Simulation summary

Compound & Symmetry & Case & Theory & Result \\
\hline
CdBeSSe & P3m1, #156 & - & GGA-PBE & lowest zone-center optical phonon frequency (negative if imaginary) 74.97 cm-1 \\
dhcp Al & P63/mmc & at 1.5 GPa & r²SCAN & lowest zone-center optical phonon frequency (negative if imaginary) 102.4 cm-1 \\
Zr$_{2}$HfSiO$_{8}$ & I$\bar{4}$, #82 & - & MACE-MPA-0+D3(BJ) (machine-learned potential) & lowest zone-center optical phonon frequency (negative if imaginary) 96.42 cm-1 \\
ordered K$_{0.8}$Na$_{0.2}$Cl & I4/m, #87 & P = 8 GPa & GGA-PBE & lowest zone-center optical phonon frequency (negative if imaginary) 56.48 cm-1; average electronic part of the relative permittivity 2.604; n$_{∞}$ (orientational average) 1.614; double refraction (n$_{e}$ − n$_{o}$) 0.002 \\